DFT results

shorted FeCAP made of (001)-oriented Pca21 Hf0.5Zr0.5O2 and W(110) electrodes, 8 cation planes thick, ordered alloy, bcc W strained to fit the film, abrupt single-domain model, polarization counted from cubic fluorite, with Ta in place of all the outermost cations and 1/2 O added for each outermost cation at its top interface, polarized toward the top interface | PBEsol with a finer k-mesh on r2SCAN+rVV10 geometries (remark: the same calculation in HSE06 missed its lab check) | φ_Bn at the interface where P points from the electrode into the film 1.33 eV | electron injection barrier at the electrode to which the polarization points 0.99 eV | E_F − E_V at the interface that the polarisation points away from 2.71 eV | hole injection barrier at the electrode to which the polarization points 3.05 eV
MFM capacitor at V = 0 (film: Pca21 Hf0.5Zr0.5O2 (001), both electrodes: TiN (111) with Ti termination), 8 cation planes thick, ordered alloy, rock-salt TiN strained to fit the film, abrupt single-domain model, polarization counted from cubic fluorite, with 1 O removed for each outermost cation at its top interface, polarized away from the top interface | LDA on r2SCAN+rVV10 geometries (remark: the same calculation in HSE06 missed its lab check; the film became distorted at an interface) | φ_Bn at the interface where P points from the electrode into the film 0.86 eV | electron injection barrier at the electrode to which the polarization points 0.42 eV | E_F − E_V at the interface that the polarisation points away from 3.10 eV | hole injection barrier at the electrode to which the polarization points 3.54 eV
shorted FeCAP made of (001)-oriented Pca21 HfO2 and W(110) electrodes, 8 cation monolayers, bcc tungsten epitaxially strained to the film, atomically sharp interfaces, single domain, P measured from cubic fluorite | PBEsol on r2SCAN+rVV10 geometries (remark: the same calculation in HSE06 missed its lab check) | φ_Bn at the interface where P points from the electrode into the film 1.68 eV | electron injection barrier at the electrode to which the polarization points 1.93 eV | E_F − E_V at the interface that the polarisation points away from 2.73 eV | hole injection barrier at the electrode to which the polarization points 2.48 eV
tetragonal-phase (P4mm) BaTiO3(001) with RuO2-terminated SrRuO3(001) top and bottom contacts shorted together, 17 cation layers, BaO-terminated, cubic perovskite SrRuO3 strained to match the film, abrupt interfaces, single domain | PBEsol on r2SCAN+rVV10 geometries (remark: the same calculation in HSE06 missed its lab check; sensitive to spin; a band edge may be pinned at the Fermi level) | φ_Bn at the interface where P points from the electrode into the film 0.78 eV | electron injection barrier at the electrode to which the polarization points 0.10 eV | E_F − E_V at the interface that the polarisation points away from 1.02 eV | hole injection barrier at the electrode to which the polarization points 1.71 eV
a shorted capacitor of polar (Pca21) HfO2 (111) between Ir(111) electrodes, 6 cation planes thick, fcc Ir strained to fit the film, abrupt single-domain model, polarization counted from cubic fluorite | PBEsol on r2SCAN+rVV10 geometries (remark: the same calculation in HSE06 missed its lab check) | φ_Bn at the interface where P points from the electrode into the film 2.13 eV | electron injection barrier at the electrode to which the polarization points 2.25 eV | E_F − E_V at the interface that the polarisation points away from 2.23 eV | hole injection barrier at the electrode to which the polarization points 2.10 eV
shorted MIM capacitor with a wurtzite Al0.67Sc0.33N(0001) dielectric and Al(111) electrodes, MFM stack with abrupt interfaces, single-domain FE of 10 cation layers, lower-fraction cation in ordered zigzag chains, FCC aluminum strained to the FE lattice | PBEsol on r2SCAN+rVV10 geometries (remark: the same calculation in HSE06 missed its lab check; an electrode reconstructed) | φ_Bn at the interface where P points from the electrode into the film 0.72 eV | electron injection barrier at the electrode to which the polarization points 0.85 eV | E_F − E_V at the interface that the polarisation points away from 2.13 eV | hole injection barrier at the electrode to which the polarization points 2.00 eV
shorted MIM capacitor with a wurtzite GaN(0001) dielectric and Ta(110) electrodes, 8 cation planes thick, bcc Ta strained to fit the film, single domain | r2SCAN+rVV10 (remark: the same calculation in HSE06 missed its lab check; an interface reacted; carriers spilled into the film in r2SCAN+rVV10, so barriers and fields reflect a pinned band edge, not the interface; in GaN, electron barriers came out too high and hole barriers too low) | φ_Bn at the interface where P points from the electrode into the film -0.43 eV | electron injection barrier at the electrode to which the polarization points 1.01 eV | E_F − E_V at the interface that the polarisation points away from 2.72 eV | hole injection barrier at the electrode to which the polarization points 1.27 eV
short-circuited SrVO3(001)/HfO2(001)/SrVO3(001) capacitor with a polar Pca2_1 film and VO2-terminated electrodes, 8 cation planes thick, cubic perovskite SrVO3 strained to fit the film, abrupt single-domain model, polarization counted from cubic fluorite | PBEsol on r2SCAN+rVV10 geometries (remark: the same calculation in HSE06 missed its lab check; the electrode is strained by up to 7.2%; an electrode reconstructed; sensitive to spin) | φ_Bn at the interface where P points from the electrode into the film 2.19 eV | electron injection barrier at the electrode to which the polarization points 2.76 eV | E_F − E_V at the interface that the polarisation points away from 2.23 eV | hole injection barrier at the electrode to which the polarization points 1.66 eV
a shorted capacitor of tetragonal (P4mm) PbZr0.5Ti0.5O3 (001) between SrO-ended SrMoO3(001) electrodes, 17 cation planes thick, ending in (Zr,Ti)O2, ordered alloy, cubic perovskite SrMoO3 strained to fit the film, abrupt single-domain model | LDA on r2SCAN+rVV10 geometries (remark: the same calculation in HSE06 missed its lab check; carriers spilled into the film in r2SCAN+rVV10, so barriers and fields reflect a pinned band edge, not the interface) | φ_Bn at the interface where P points from the electrode into the film 1.05 eV | electron injection barrier at the electrode to which the polarization points -0.49 eV | E_F − E_V at the interface that the polarisation points away from 1.32 eV | hole injection barrier at the electrode to which the polarization points 2.86 eV
a shorted capacitor of wurtzite Al0.75Sc0.25N (0001) between Si-ended NiSi2(111) electrodes, 8 cation planes thick, ordered alloy with zigzag chains of the rarer cation, fluorite-type NiSi2 strained to fit the film, abrupt single-domain model | PBEsol with a finer k-mesh on r2SCAN+rVV10 geometries (remark: the same calculation in HSE06 missed its lab check) | φ_Bn at the interface where P points from the electrode into the film 1.90 eV | electron injection barrier at the electrode to which the polarization points 1.78 eV | E_F − E_V at the interface that the polarisation points away from 1.61 eV | hole injection barrier at the electrode to which the polarization points 1.73 eV
short-circuited Pt/BaTiO3/Pt heterostructure (tetragonal P4mm film, all layers (001)-oriented), 21 cation planes thick, ending in BaO, fcc Pt strained to fit the film, abrupt single-domain model | TASK on r2SCAN+rVV10 geometries (remark: the same calculation in HSE06 missed its lab check) | φ_Bn at the interface where P points from the electrode into the film 0.77 eV | electron injection barrier at the electrode to which the polarization points 1.29 eV | E_F − E_V at the interface that the polarisation points away from 1.86 eV | hole injection barrier at the electrode to which the polarization points 1.34 eV
shorted MIM capacitor with a wurtzite Al0.67Sc0.33N(0001) dielectric and Pt(111) electrodes, 8 cation planes thick, ordered alloy with zigzag chains of the rarer cation, fcc Pt strained to fit the film, abrupt single-domain model, with 2/3 N added for each outermost cation at its top interface, polarized toward the top interface | spin-polarized r2SCAN+rVV10 on geometries relaxed without spin (remark: the same calculation in HSE06 missed its lab check) | φ_Bn at the interface where P points from the electrode into the film 1.81 eV | electron injection barrier at the electrode to which the polarization points 2.22 eV | E_F − E_V at the interface that the polarisation points away from 1.48 eV | hole injection barrier at the electrode to which the polarization points 1.08 eV
short-circuited capacitor of tetragonal P4mm KNbO3(001) with Rh-terminated RhAl(001) electrodes, single-domain NbO2-terminated slab, 17 cation layers thick, CsCl-type RhAl constrained to the slab's in-plane lattice, abrupt contacts | r2SCAN+rVV10 (remark: the same calculation in HSE06 missed its lab check; the electrode is strained by up to 5.6%; sensitive to the k-mesh; carriers spilled into the film in r2SCAN+rVV10, so barriers and fields reflect a pinned band edge, not the interface) | φ_Bn at the interface where P points from the electrode into the film -0.08 eV | electron injection barrier at the electrode to which the polarization points -0.45 eV | E_F − E_V at the interface that the polarisation points away from 2.06 eV | hole injection barrier at the electrode to which the polarization points 2.43 eV
WZ AlN(0001) between (0001)-oriented ruthenium plates with no voltage across them, 10 cation planes thick, hcp Ru strained to fit the film, abrupt single-domain model | TASK on r2SCAN+rVV10 geometries (remark: the same calculation in HSE06 missed its lab check; sensitive to the k-mesh) | φ_Bn at the interface where P points from the electrode into the film 3.88 eV | electron injection barrier at the electrode to which the polarization points 4.03 eV | E_F − E_V at the interface that the polarisation points away from 2.13 eV | hole injection barrier at the electrode to which the polarization points 1.98 eV
a shorted capacitor of tetragonal (P4mm) PbTiO3 (001) between Ag(001) electrodes, 17 cation planes thick, ending in PbO, fcc Ag strained to fit the film, abrupt single-domain model | r2SCAN+rVV10 (remark: the same calculation in HSE06 missed its lab check; the electrode is strained by up to 5.0%; sensitive to the k-mesh; a band edge is near the Fermi level in r2SCAN+rVV10, so carriers may spill into the film) | φ_Bn at the interface where P points from the electrode into the film 1.53 eV | electron injection barrier at the electrode to which the polarization points 0.10 eV | E_F − E_V at the interface that the polarisation points away from 0.44 eV | hole injection barrier at the electrode to which the polarization points 1.87 eV
short-circuited SrVO3(001)/Hf0.5Zr0.5O2(001)/SrVO3(001) capacitor with a polar Pca2_1 film and SrO-terminated electrodes, 8 cation planes thick, ordered alloy, cubic perovskite SrVO3 strained to fit the film, abrupt single-domain model, polarization counted from cubic fluorite | LDA on r2SCAN+rVV10 geometries (remark: the same calculation in HSE06 missed its lab check; the electrode is strained by up to 6.8%; sensitive to spin) | φ_Bn at the interface where P points from the electrode into the film 1.44 eV | electron injection barrier at the electrode to which the polarization points 1.78 eV | E_F − E_V at the interface that the polarisation points away from 2.55 eV | hole injection barrier at the electrode to which the polarization points 2.22 eV
short-circuited Pd/PbTiO3/Pd heterostructure (tetragonal P4mm film, all layers (001)-oriented), 17 cation planes thick, ending in TiO2, fcc Pd strained to fit the film, abrupt single-domain model | r2SCAN+rVV10 (remark: the same calculation in HSE06 missed its lab check; carriers spilled into the film in r2SCAN+rVV10, so barriers and fields reflect a pinned band edge, not the interface) | φ_Bn at the interface where P points from the electrode into the film 1.05 eV | electron injection barrier at the electrode to which the polarization points -0.03 eV | E_F − E_V at the interface that the polarisation points away from 0.95 eV | hole injection barrier at the electrode to which the polarization points 2.03 eV
wurtzite-type GaN(0001) capacitor with Ti-terminated TiN(111) electrodes at zero bias, 8 cation layers, mismatch taken up by straining the rock-salt TiN, abrupt interfaces, no domain walls | PBEsol in Quantum ESPRESSO on r2SCAN+rVV10 geometries (remark: the same calculation in HSE06 missed its lab check; the electrode is strained by up to 6.6%; carriers spilled into the film in r2SCAN+rVV10, so barriers and fields reflect a pinned band edge, not the interface; in GaN, electron barriers came out too high and hole barriers too low) | φ_Bn at the interface where P points from the electrode into the film -0.10 eV | electron injection barrier at the electrode to which the polarization points 0.46 eV | E_F − E_V at the interface that the polarisation points away from 2.02 eV | hole injection barrier at the electrode to which the polarization points 1.46 eV
wurtzite-type AlN(0001) capacitor with Ni-terminated NiAl(001) electrodes at zero bias, 8-cation-layer film, NiAl electrodes (CsCl structure) strained to the film's lattice, monodomain, sharp interfaces | r2SCAN+rVV10 (remark: the same calculation in HSE06 missed its lab check; the electrode is strained by up to 6.0%) | φ_Bn at the interface where P points from the electrode into the film 3.40 eV | electron injection barrier at the electrode to which the polarization points 2.81 eV | E_F − E_V at the interface that the polarisation points away from 1.51 eV | hole injection barrier at the electrode to which the polarization points 2.11 eV
a shorted capacitor of wurtzite ZnO (0001) between Ir(111) electrodes, 8 cation planes thick, fcc Ir strained to fit the film, abrupt single-domain model | r2SCAN+rVV10 (remark: the same calculation in HSE06 missed its lab check; carriers spilled into the film in r2SCAN+rVV10, so barriers and fields reflect a pinned band edge, not the interface) | φ_Bn at the interface where P points from the electrode into the film -0.47 eV | electron injection barrier at the electrode to which the polarization points 0.47 eV | E_F − E_V at the interface that the polarisation points away from 1.65 eV | hole injection barrier at the electrode to which the polarization points 0.71 eV
MFM capacitor at V = 0 (film: Pca21 ZrO2 (001), both electrodes: MoN (0001) with N termination), 8-cation-layer monodomain film, abrupt interfaces, NiAs-type MoN electrodes strained to match, cubic fluorite as the polarization reference | PBEsol in Quantum ESPRESSO on r2SCAN+rVV10 geometries (remark: the same calculation in HSE06 missed its lab check; the electrode is strained by up to 7.6%; an electrode reconstructed) | φ_Bn at the interface where P points from the electrode into the film 1.36 eV | electron injection barrier at the electrode to which the polarization points 2.78 eV | E_F − E_V at the interface that the polarisation points away from 2.51 eV | hole injection barrier at the electrode to which the polarization points 1.08 eV
wurtzite-type AlN(0001) capacitor with Ti-terminated TiN(111) electrodes at zero bias, 16 cation layers, mismatch taken up by straining the rock-salt TiN, abrupt interfaces, no domain walls | HSE06 band edges on the r2SCAN+rVV10 line-up (remark: this method missed its lab check; sensitive to spin) | φ_Bn at the interface where P points from the electrode into the film 2.21 eV | electron injection barrier at the electrode to which the polarization points 2.59 eV | E_F − E_V at the interface that the polarisation points away from 3.47 eV | hole injection barrier at the electrode to which the polarization points 3.09 eV
a shorted capacitor of polar (Pca21) ZrO2 (001) between Cu(111) electrodes, 8 cation planes thick, fcc Cu strained to fit the film, abrupt single-domain model, polarization counted from cubic fluorite | LDA on r2SCAN+rVV10 geometries (remark: the same calculation in HSE06 missed its lab check) | φ_Bn at the interface where P points from the electrode into the film 1.67 eV | electron injection barrier at the electrode to which the polarization points 1.94 eV | E_F − E_V at the interface that the polarisation points away from 2.13 eV | hole injection barrier at the electrode to which the polarization points 1.86 eV
wurtzite-type Al0.67Sc0.33N(0001) capacitor with Rh-terminated RhAl(001) electrodes at zero bias, 8 cation layers, cation-ordered alloy with the minority species in zigzag chains, CsCl-structured RhAl strained into lattice match with the film, sharp-interface monodomain model | HSE06 band edges on the r2SCAN+rVV10 line-up (remark: this method missed its lab check; the electrode is strained by up to 5.3%) | φ_Bn at the interface where P points from the electrode into the film 2.20 eV | electron injection barrier at the electrode to which the polarization points 1.26 eV | E_F − E_V at the interface that the polarisation points away from 1.77 eV | hole injection barrier at the electrode to which the polarization points 2.70 eV
a shorted capacitor of tetragonal (P4mm) PbTiO3 (001) between RuO2-ended SrRuO3(001) electrodes, 17 cation planes thick, ending in PbO, at -1% biaxial strain, cubic perovskite SrRuO3 strained to fit the film, abrupt single-domain model | TASK on r2SCAN+rVV10 geometries (remark: the same calculation in HSE06 missed its lab check; sensitive to spin; carriers spilled into the film in r2SCAN+rVV10, so barriers and fields reflect a pinned band edge, not the interface) | φ_Bn at the interface where P points from the electrode into the film 1.72 eV | electron injection barrier at the electrode to which the polarization points -0.03 eV | E_F − E_V at the interface that the polarisation points away from 0.80 eV | hole injection barrier at the electrode to which the polarization points 2.54 eV
short-circuited capacitor of tetragonal P4mm PbTiO3(001) with Rh-terminated RhAl(001) electrodes, 16 cation planes thick, ending in TiO2 below and PbO above, CsCl-type RhAl strained to fit the film, abrupt single-domain model, polarized away from the top interface | HSE06 band edges on the r2SCAN+rVV10 line-up (remark: this method missed its lab check; the electrode is strained by up to 7.8%; carriers spilled into the film in r2SCAN+rVV10, so barriers and fields reflect a pinned band edge, not the interface) | φ_Bn at the interface where P points from the electrode into the film 1.27 eV | electron injection barrier at the electrode to which the polarization points 0.13 eV | E_F − E_V at the interface that the polarisation points away from 1.62 eV | hole injection barrier at the electrode to which the polarization points 2.76 eV
shorted FeCAP made of (001)-oriented Pca21 Hf0.5Zr0.5O2 and Mo(110) electrodes, 6 cation layers, ordered cation arrangement, mismatch taken up by straining the bcc Mo, abrupt interfaces, no domain walls, P = 0 taken at cubic fluorite | PBEsol with a finer k-mesh on r2SCAN+rVV10 geometries (remark: the same calculation in HSE06 missed its lab check; the film is so thin that its interfaces distort its middle) | φ_Bn at the interface where P points from the electrode into the film 1.33 eV | electron injection barrier at the electrode to which the polarization points 1.19 eV | E_F − E_V at the interface that the polarisation points away from 2.73 eV | hole injection barrier at the electrode to which the polarization points 2.87 eV
w-AlN(0001) capacitor with VO2-terminated SrVO3(001) electrodes under short-circuit boundary conditions, 8-cation-layer film, SrVO3 (cubic perovskite) strained to the film lattice, abrupt monodomain model | LDA on r2SCAN+rVV10 geometries (remark: the same calculation in HSE06 missed its lab check; an electrode reconstructed; sensitive to spin) | φ_Bn at the interface where P points from the electrode into the film 3.08 eV | electron injection barrier at the electrode to which the polarization points 1.55 eV | E_F − E_V at the interface that the polarisation points away from 1.19 eV | hole injection barrier at the electrode to which the polarization points 2.72 eV
a shorted capacitor of wurtzite Al0.75Sc0.25N (0001) between Ta-ended TaN(111) electrodes, 8 cation planes thick, ordered alloy with zigzag chains of the rarer cation, rock-salt TaN strained to fit the film, abrupt single-domain model | TASK on r2SCAN+rVV10 geometries (remark: the same calculation in HSE06 missed its lab check; an electrode reconstructed) | φ_Bn at the interface where P points from the electrode into the film 1.72 eV | electron injection barrier at the electrode to which the polarization points 2.02 eV | E_F − E_V at the interface that the polarisation points away from 3.06 eV | hole injection barrier at the electrode to which the polarization points 2.76 eV
wurtzite-type Zn0.67Mg0.33O(0001) capacitor with Nb-terminated NbN(111) electrodes at zero bias, 8 cation planes across the film, ordered cation sublattice with zigzag chains of the minority species, film's in-plane lattice imposed on NaCl-type NbN, no domain walls | HSE06 band edges on the r2SCAN+rVV10 line-up (remark: this method missed its lab check; an interface reacted; carriers spilled into the film in r2SCAN+rVV10, so barriers and fields reflect a pinned band edge, not the interface) | φ_Bn at the interface where P points from the electrode into the film 0.36 eV | electron injection barrier at the electrode to which the polarization points -0.38 eV | E_F − E_V at the interface that the polarisation points away from 3.12 eV | hole injection barrier at the electrode to which the polarization points 3.86 eV
shorted MIM capacitor with a wurtzite GaN(0001) dielectric and Al(111) electrodes, 8 cation planes thick, fcc Al strained to fit the film, single domain | self-consistent HSE06 on r2SCAN+rVV10 geometries (remark: the same calculation in HSE06 missed its lab check; an electrode reconstructed; an interface reacted; sensitive to the k-mesh; in GaN, electron barriers came out too high and hole barriers too low; a hybrid is unreliable in the metal) | φ_Bn at the interface where P points from the electrode into the film 1.05 eV | electron injection barrier at the electrode to which the polarization points 1.26 eV | E_F − E_V at the interface that the polarisation points away from 2.22 eV | hole injection barrier at the electrode to which the polarization points 2.01 eV
a shorted capacitor of wurtzite Al0.67Sc0.33N (0001) between Ti-ended TiN(111) electrodes, 8 cation planes thick, ordered alloy with zigzag chains of the rarer cation, at -2% biaxial strain, rock-salt TiN strained to fit the film, abrupt single-domain model | HSE06 band edges on the r2SCAN+rVV10 line-up (remark: this method missed its lab check; the electrode is strained by up to 7.5%) | φ_Bn at the interface where P points from the electrode into the film 1.24 eV | electron injection barrier at the electrode to which the polarization points 2.44 eV | E_F − E_V at the interface that the polarisation points away from 3.37 eV | hole injection barrier at the electrode to which the polarization points 2.17 eV